## NaLiGeTeO₆ in R3
DFT-PBEsol results
E_f: -1.7 eV atom⁻¹